Calculated properties

CuNbO$_{3}$(11$\bar{2}$0) (space group R$\bar{3}$c), 5.1 Å film by MACE-MPA-0 (machine-learned potential) → surface energy σ 0.4 J m-2
beta-gallium(III) selenide(010) (space group Cc), 5.8 Å film by DFT (PBEsol) → surface energy σ 0.4 J m-2
ordered Cd$_{0.5}$Hg$_{0.5}$S(11$\bar{2}$0) (space group P3m1), 8.4 Å film by DFT-LDA (remark: doubtful: it includes the strain energy of another functional's geometry) → surface energy σ 0.4 J m-2
GaAlB2N4 (space group P3m1), (11-20) surface, 7.2 Å film by AM05 (remark: doubtful: it includes the strain energy of another functional's geometry) → surface energy σ 1.0 J m-2
Ir$_{2}$SbAsS$_{2}$(001) (space group P2$_{1}$), 11.8 Å film by DFT (PBE) (remark: doubtful: it includes the strain energy of another functional's geometry) → surface energy σ 1.1 J m-2
ordered In$_{0.5}$Ga$_{0.5}$P(11$\bar{2}$0) (space group P3m1), 8.0 Å film by r²SCAN+D3(BJ) → surface energy σ 0.8 J m-2
PtCu$_{5}$(010) (space group Cmmm), 16.1 Å film by r2SCAN meta-GGA → surface energy σ 1.8 J m-2
ordered ZnS$_{0.8}$Se$_{0.2}$(11$\bar{2}$0) (space group R3m), 3.9 Å film by PET-MAD-S 1.6 (machine-learned potential) → surface energy σ 0.4 J m-2
ordered Hf$_{0.5}$Zr$_{0.5}$(10$\bar{1}$0) (space group R$\bar{3}$m), 6.4 Å film by PET-MAD-S 1.6 (machine-learned potential) → surface energy σ 1.9 J m-2
double perovskite LiLa$_{2}$TaO$_{6}$(010), 8.6 Å film by SevenNet-l3i5 (machine-learned potential) → surface energy σ 0.9 J m-2
Al2NP (space group R3m), (11-20) surface, 3.4 Å film by PBEsol+D3(BJ) (remark: doubtful: it includes the strain energy of another functional's geometry) → surface energy σ 0.8 J m-2
Ti$_{3}$Te$_{4}$(001) (space group C2/m), 18.6 Å film by DFT (PBE) → surface energy σ 0.9 J m-2
ferric oxide(10$\bar{1}$1) (space group R$\bar{3}$c), 7.8 Å film by DFT (PBEsol) → surface energy σ 1.7 J m-2 [expt.: Fe2O3 (haematite, R-3c): mean surface energy = 1.357 J/m² (surface free energy in vacuo)]
bismuth oxyselenide(101) (space group I4/mmm), 3.7 Å film by PET-OMAD-S (machine-learned potential) → surface energy σ 0.4 J m-2
IGZO(11$\bar{2}$0) (space group R3m), 6.7 Å film by PBE+D3 (remark: doubtful: it includes the strain energy of another functional's geometry) → surface energy σ 1.3 J m-2
Ti2ZrCN2 (space group I4mm), (110) surface, 8.7 Å film by r2SCAN meta-GGA → surface energy σ 1.4 J m-2
Pt$_{2}$CuAl$_{6}$(100) (space group I4/mmm), 4.2 Å film by SevenNet-0 (machine-learned potential) → surface energy σ 1.1 J m-2
TiRu$_{2}$(001) (space group I4$_{1}$/amd), 11.7 Å film by DFT (PBEsol) → surface energy σ 2.7 J m-2
CuNi$_{3}$Sn$_{2}$(001) (space group Immm), 12.8 Å film by DFT (PBEsol) (remark: doubtful: it includes the strain energy of another functional's geometry) → surface energy σ 1.2 J m-2
iron(001) (space group Fd$\bar{3}$m), 6.1 Å film by MEAM (force field) → surface energy σ 2.4 J m-2 [expt.: Fe (phase not stated): mean surface energy = 2.1 J/m² (generally measured just below melting point)]
hcp zinc(0001) (space group P6$_{3}$/mmc), 9.9 Å film by DFT (PBEsol) (remark: doubtful: it includes the strain energy of another functional's geometry) → surface energy σ 0.6 J m-2 [expt.: surface energy = 0.575 J/m² (hcp, single crystal, (0001) face, cleavage)]
delafossite copper indium oxide(11$\bar{2}$0) (space group R$\bar{3}$m), 10.1 Å film by MACE-MPA-0+D3(BJ) (machine-learned potential) → surface energy σ 1.1 J m-2
ordered ZnSe$_{0.5}$Te$_{0.25}$S$_{0.25}$(100) (space group I$\bar{4}$2m), 14.2 Å film by r2SCAN meta-GGA → surface energy σ 0.9 J m-2
2H-aluminum phosphide(10$\bar{1}$0), 10.0 Å film by PET-OMat-S (machine-learned potential) → surface energy σ 0.8 J m-2
Ga$_{2}$AlAs$_{3}$(100) (space group I$\bar{4}$m2), 6.1 Å film by DFT-LDA → surface energy σ 0.9 J m-2
marcasite-type sodium superoxide(010), 13.9 Å film by r2SCAN meta-GGA (remark: doubtful: it includes the strain energy of another functional's geometry) → surface energy σ 0.4 J m-2
NiGa2Se4 (space group I-42m), (101) surface, 14.8 Å film by DFT (PBE) → surface energy σ 0.4 J m-2
tungsten(110) (space group Im$\bar{3}$m), 11.2 Å film by DFT (PBEsol) → surface energy σ 3.6 J m-2 [expt.: W (Im-3m): mean surface energy = 2.9 J/m²]
L12 NbRu$_{3}$(111), 11.2 Å film by MACE-MPA-0 (machine-learned potential) → surface energy σ 2.2 J m-2
γ-nickel(110), 8.6 Å film by MEAM (force field) → surface energy σ 2.2 J m-2 [expt.: Ni (Fm-3m): mean surface energy = 2.28 J/m² (crystal-vapor)]
gamma-CuBr (space group F-43m), (110) surface, 10.1 Å film by r2SCAN meta-GGA → surface energy σ 0.1 J m-2
Ti$_{2}$W$_{3}$(100) (space group C2/m), 12.9 Å film by rev-vdW-DF2 (remark: doubtful: it includes the strain energy of another functional's geometry) → surface energy σ 3.5 J m-2